1. CeO12Rb2W3 in R-3m: r2SCAN meta-GGA E_f -2.54 eV/atom
2. F3IPb2 in Cmcm: r2SCAN meta-GGA E_f -2.08 eV/atom